Computed values

## CoMn7 (space group Fm-3m)
r2SCAN results
remark: not the ground state; doubtful
formation energy: 0.5 eV/atom

## Sc$_3$GaO (space group Pmmm)
RPA@r2SCAN results
formation energy: -1.5 eV/atom

## Sc3CoIn (space group P63/mmc)
PBEsol results
density of states within about 0.2 eV of the Fermi level: 0.951 states/eV per atom

## Zr$_2$Sn (space group P6$_3$/mmc)
PBEsol results
density: 7.787 g/cm³
mean distance to the nearest neighbour: 2.913 Å
lattice constant a: 5.011 Å
lattice constant c: 5.906 Å
mean distance from the Zr site to its first shell of neighbours: 3.158 Å